According to rev-vdW-DF2, the band of the O-H stretch of weakly hydrogen-bonded OH bonded to Si (the higher in wavenumber of 2 such; 2 modes per cell) at the reacting site before the step O-H* + RuCp2 → O-Ru(C5H5)* + CpH on hydroxylated α-cristobalite SiO2(101) (single silanols, 4.9 OH/nm²) (in-plane cell area of 1.6 nm²) (remark: not checked against measurements) has an absolute IR intensity A per cell (E-field perpendicular to the surface) of 6.0 km/mol.